Computed values

According to r2SCAN+rVV10, a Hf₂Au₃(112) slab [I4/mmm] has a work function of 4.05 eV.